Simulation summary

We ran PET-OMat-S (machine-learned potential) on L12 Pt3Ag in Pm-3m and found that its ΔHf is 0.02 eV/atom.